Computed values

At the PET-MAD-S 1.6 (machine-learned potential) level, SbBN2 in P-4m2 shows an E$_{form}$ of 0.38 eV per atom.